Computed values

DFT-r2SCAN run on Na2Mg3Pb2 in C2/m finished: theoretical band gap = 0.00 eV
r²SCAN+rVV10 run on Sn2Sr in P-3m1 finished: theoretical band gap = 0.00 eV